| Compound | Symmetry | Case | Functional | Remark | Energy per atom referenced to the R3m-ordered phase with 40% unlike pairs [meV per atom] |
|---|---|---|---|---|---|
| NaBiS2 | Pm | - | mBEEF | doubtful: it includes the strain energy of another functional's geometry | 45.66 |
| Ga2AlB2As5 | R3m | ordered R3m structure with 20% unlike-atom pairs | HSE06 | - | 4.886 |